DFT results

crystal & symmetry & method & remark & result \\
\hline
TlGaTe2 & I4/mcm & RPBE & - & E$_f$ -0.39 eV atom⁻¹ \\
VOCl & Pmmn & HSEsol & in its own antiferromagnetic order & magnetization M 0.00 μB/atom \\
BaTe$_4$O$_9$ & C2/c & BLYP & of the electrons alone, at long wavelengths & optical index n 2.02; double refraction 0.245 \\
Pr$_2$Te$_4$O$_{11}$ & C2/c & PBE0 & 4f levels left out & calculated direct gap E$_g$^dir 5.66 eV \\